Calculated properties

hybrid DFT (HSE06) run on Hf5S (#12) finished: calculated band gap = 0.00 eV